* L10 CuNi, at T = 300 K: r²SCAN (remark: metallic, and in good metals electrons carry most of the heat; the lattice part leaves out scattering by electrons, so may be too high) κ_L along a 22 W/(m K), LTC along the b-axis 22 W/(m K), LTC along the c-axis 24 W/(m K)
* Mg3PtO8B2 in C2/m, #12: r²SCAN rms atomic displacement of magnesium per Cartesian direction at 0 K 0.050 Å, rms atomic displacement of platinum per Cartesian direction at 0 K 0.024 Å, rms atomic displacement of boron per Cartesian direction at 0 K 0.050 Å, rms atomic displacement of oxygen per Cartesian direction at 0 K 0.052 Å
* La2MnZrS6 in P21/c: r2SCAN and HSE06 highest longitudinal-optic (LO) polar mode frequency 363 cm⁻¹
* UFe4Al8 in I4/mmm: r²SCAN average linear CTE at 100 K 5.3 ppm/°C, average linear CTE at 200 K 9.6 ppm/°C, average linear CTE at room temperature 11.0 ppm/°C, average linear CTE at 400 K 11.6 ppm/°C, average linear CTE at 500 K 11.9 ppm/°C, average linear CTE at 700 K 12.1 ppm/°C
* SrIn2Se2S2 in Cccm: r2SCAN+rVV10 rms displacement u_rms of Sr along [100] at T = 298 K 0.130 Å, b-axis RMS displacement of Sr at 298 K 0.110 Å, root mean square atomic displacement (Sr, ∥ c, 298 K) 0.114 Å, rms displacement u_rms of In along [100] at T = 298 K 0.089 Å, b-axis RMS displacement of In at 298 K 0.129 Å, root mean square atomic displacement (In, ∥ c, 298 K) 0.126 Å
* CaSe2O5 in Pbcn, #60: r²SCAN rms atomic displacement of calcium per Cartesian direction at 0 K 0.050 Å, rms atomic displacement of selenium per Cartesian direction at 0 K 0.045 Å, rms atomic displacement of oxygen per Cartesian direction at 0 K 0.070 Å
* CuBa2Si2O7 in P-42_1m, #113: r2SCAN and HSE06 (remark: signs depend on the cell's orientation) piezoelectric matrix element e14 (stress-charge form) 0.20 C/m², piezoelectric matrix element e36 (stress-charge form) -0.04 C/m²
* AsP3 in Pm, #6: r2SCAN+rVV10 (remark: without LO-TO splitting) highest phonon wavenumber at q = 0 (without LO–TO splitting) 397 cm⁻¹
* Cd2HgS3 in Cc, #9, free holes: HSE06 + spin-orbit coupling S at carrier concentration 1e+18 cm⁻³ and T = 600 K 672 μV/K, S at carrier concentration 1e+19 cm⁻³ and T = 600 K 474 μV/K, S at carrier concentration 1e+20 cm⁻³ and T = 600 K 279 μV/K, S at carrier concentration 1e+21 cm⁻³ and T = 600 K 108 μV/K
* Al3V4 in I4/mmm, #139: r²SCAN ħω_p,a 4.7 eV, plasma energy along the c axis 1.9 eV
* ordered Mg0.5Hg0.5S in I-42d, #122: r²SCAN (remark: signs depend on the cell's orientation) d14 coefficient 15.4 pC/N, d36 coefficient 16.7 pC/N
* GaBa2SbS5 in Pnma, #62, at T = 600 K: r2SCAN+rVV10 third- to second-order force ratio F_3/F_2 in percent at classical thermal displacements 28, Γ_4ph as a percentage of Γ_total for heat-carrying phonons 8, percentage contribution of tunneling to thermal conductivity 23
* Li3FeN2 in Ibam: r²SCAN maximum phonon frequency 714 cm⁻¹, zone-center wavenumber ν_LO of the highest longitudinal mode 686 cm⁻¹, DOS-weighted average phonon frequency ω_av 410 cm⁻¹, Debye temperature from the mean phonon frequency 786 K, width of the widest forbidden frequency range between phonon bands 0 cm⁻¹, zero-point vibrational energy 76.2 meV per atom
* Al5AgSe8 in P-42m, #111, free holes: HSE06 + spin-orbit coupling S at carrier concentration 1e+18 cm⁻³ and T = 600 K 689 μV/K, S at carrier concentration 1e+19 cm⁻³ and T = 600 K 491 μV/K, S at carrier concentration 1e+20 cm⁻³ and T = 600 K 293 μV/K, S at carrier concentration 1e+21 cm⁻³ and T = 600 K 103 μV/K
* ordered Cd0.5Zn0.5Se in Cm, #8, electrons in the conduction band: r2SCAN + spin-orbit coupling S at carrier concentration 1e+18 cm⁻³ and T = 900 K -365 μV/K, S at carrier concentration 1e+19 cm⁻³ and T = 900 K -182 μV/K, S at carrier concentration 1e+20 cm⁻³ and T = 900 K -63 μV/K
* Ru4BiY3O14 in R-3m, #166: r²SCAN mean onsite force constant of the yttrium atoms 184 N/m, mean onsite force constant of the bismuth atoms 170 N/m, mean onsite force constant of the ruthenium atoms 436 N/m, mean onsite force constant of the oxygen atoms 192 N/m